ordered In0.5Al0.5N in No. 122, native N interstitial by HSE06 → (1+/2+) defect level above the top of the valence band 0.62 eV, (1+/2+) defect level below the bottom of the conduction band 1.91 eV, (0/1+) defect level above the top of the valence band 1.99 eV, donor ionization energy (0/1+) 0.54 eV